First-principles data

Q: What does r2SCAN+rVV10//rev-vdW-DF2 give for the elementary step RuH(PF3)3* → Ru(PF3)3* + H* on the Ru/Si-terminated (110) surface of RuSi in the CsCl structure type (remark: the same calculation in rev-vdW-DF2 missed its lab check)?
A: The intrinsic activation energy of the surface step, from the adsorbed reactant is 1.09 eV.

Task: estimate the DFT (r2SCAN) result for diffusion of the C_O-V_O complex in monoclinic zirconium oxide (space group P2_1/c) (path: the lowest for long-range travel along one line, charge 0) (remark: not checked against measurements).
Answer: ΔP_min, lowest principal value of the transition-state elastic dipole tensor less the orientational average of the ground-state one (P > 0 for expansion) -11.0 eV, intermediate principal component of the activation elastic dipole, saddle point minus orientation-averaged ground state (positive if it expands the crystal) 15.0 eV and maximum eigenvalue of the elastic dipole difference P_saddle − ⟨P_gs⟩, with ⟨ ⟩ the average over orientations (positive = expansive) 18.9 eV